First-principles data

Q: What does r2SCAN give for the (031) surface of GdAl (Pbcm)?
A: The surface formation energy is 1.21 J/m^2.

Task: estimate the r2SCAN+rVV10 result for the trigonal RbSiF5(01-11) surface (P-3m1, no. 164).
Answer: surface formation energy 0.19 J/m^2

Task: estimate the r2SCAN+rVV10 result for the triclinic (C6H10N2)Br2(1 0 -1) surface (P-1, no. 2).
Answer: surface formation energy 0.17 J/m^2

Q: What does r2SCAN give for the (11-1) surface of YMgAlGeO6 (P21/c)?
A: The surface formation energy is 1.18 J/m^2.